DFT results

With r2SCAN+rVV10, we obtain for CoICl in Pna2_1, no. 33 a density of 4.09 g/cm³, an energy above competing phases of 41 meV/atom and a cohesive energy of 3.20 eV/atom.
With PBE, we obtain for FeCoPt in I4mm, no. 107 a density of 13.15 g/cm³, an energy above competing phases of 81 meV/atom, a cohesive energy of 5.23 eV/atom and a states at Fermi level of 0.84 per eV per atom.
With r²SCAN, we obtain for GdRhIn in P-62m, no. 189 a density of 9.67 g/cm³, an energy above competing phases of 7 meV/atom, a cohesive energy of 4.75 eV/atom and a states at Fermi level of 0.60 per eV per atom.
With PBE, we obtain for Tl2Ni3S4 in Fddd, no. 70 a density of 6.06 g/cm³, an energy above competing phases of -17 meV/atom and a cohesive energy of 3.79 eV/atom.
With r²SCAN, we obtain for K2NiMnTe3 in Cm a density of 4.28 g/cm³, an energy above competing phases of 120 meV/atom and a cohesive energy of 3.06 eV/atom.
Calculations on MoSi2-type FeAl2 in I4/mmm with r²SCAN yield a density of 4.81 g/cm³, an energy above competing phases of -21 meV/atom, a cohesive energy of 4.21 eV/atom and a states at Fermi level of 0.01 per eV per atom.
With PBE, we obtain for dysprosium oxytelluride in P-3m1, no. 164 a density of 8.39 g/cm³ and an energy above competing phases of 80 meV/atom.
Calculations on Cs2TlBiSb2 in Cmcm, no. 63 with r2SCAN+rVV10 yield a density of 6.79 g/cm³, an energy above competing phases of 8 meV/atom, a cohesive energy of 2.43 eV/atom and a states at Fermi level of 0.34 per eV per atom.
With PBE, we obtain for cubic antiperovskite Mn3ZnC a density of 6.97 g/cm³, an energy above competing phases of 49 meV/atom, a cohesive energy of 4.15 eV/atom and a states at Fermi level of 0.43 per eV per atom.
Calculations on Rh5B2 in C2/m, no. 12 with r²SCAN yield a density of 10.83 g/cm³, an energy above competing phases of 40 meV/atom, a cohesive energy of 5.88 eV/atom and a states at Fermi level of 1.07 per eV per atom.
As measured, CeSF (P4/nmm) has a density of 5.62 g/cm³ (tetragonal PbFCl type, 298 K, directly measured, not X-ray). With PBE, we obtain for CeSF in P4/nmm a density of 5.74 g/cm³, an energy above competing phases of -27 meV/atom, a cohesive energy of 5.79 eV/atom and a states at Fermi level of 0.78 per eV per atom.
With r2SCAN+rVV10, we obtain for HfSeS in P3m1, no. 156 a density of 6.75 g/cm³ and an energy above competing phases of 2 meV/atom.